DFT results

magnesium hexafluorogermanate (MgGeF₆) (space group Fm3̄m) by PBEsol (remark: doubtful) => harmonic mean of the directional hole effective masses 2.768 m0
PbCdSe₂ (space group Pmc2₁) by LDA => harmonic mean of the directional hole effective masses 0.573 m0
Zn₅CdS₂Se₄ (space group P1) by LDA => harmonic mean of the directional hole effective masses 0.234 m0
LuCuO2 (space group P63/mmc) by MS0 (remark: doubtful) => harmonic mean of the directional hole effective masses 4.069 m0
MgHgZn₃S₃Te₂ (space group Cm) by PBEsol => harmonic mean of the directional hole effective masses 0.384 m0, polycrystalline shear modulus in the Voigt-Reuss-Hill approximation 21.32 GPa, polycrystalline Young's modulus (Hill) 56.90 GPa, isotropic Poisson ratio (VRH) 0.335, longitudinal acoustic velocity (polycrystalline average) 4.029 km s⁻¹
Ag₃TiF₇ (space group R3m) by r2SCAN (remark: doubtful) => harmonic mean of the directional hole effective masses 3.638 m0
Be₂CdZnTe₄ (space group P3m1) by r2SCAN => harmonic mean of the directional hole effective masses 0.376 m0
RbCsAg3AuAs2 (space group Cm) by PBEsol => harmonic mean of the directional hole effective masses 0.277 m0, polycrystalline shear modulus in the Voigt-Reuss-Hill approximation 5.85 GPa, polycrystalline Young's modulus (Hill) 16.48 GPa, isotropic Poisson ratio (VRH) 0.407, longitudinal acoustic velocity (polycrystalline average) 2.587 km s⁻¹
NaLi₃Sr₂Te₄ (space group Cm) by r2SCAN => harmonic mean of the directional hole effective masses 0.501 m0
NaScSeTe (space group R3m) by WC => harmonic mean of the directional hole effective masses 0.298 m0
Rb2GaF5 (space group P4/mmm) by HSE06 (remark: doubtful) => harmonic mean of the directional hole effective masses 5.517 m0
Ba3Sr3Te2Se4 (space group C2) by optB88-vdW => harmonic mean of the directional hole effective masses 0.426 m0
CsLaSSe (space group R3m) by PBEsol => harmonic mean of the directional hole effective masses 0.703 m0, polycrystalline shear modulus in the Voigt-Reuss-Hill approximation 20.35 GPa, polycrystalline Young's modulus (Hill) 51.70 GPa, C11 68.04 GPa, C12 21.93 GPa
Sc₂CdO₄ (space group R3m) by PBEsol (remark: doubtful: two programs disagree under PBEsol) => harmonic mean of the directional hole effective masses 1.343 m0
Lu₂Sc₂S₃O₄ (space group Amm2) by optB86b-vdW => harmonic mean of the directional hole effective masses 0.773 m0
BGaAl₃As₅ (space group Imm2) by r2SCAN => harmonic mean of the directional hole effective masses 0.236 m0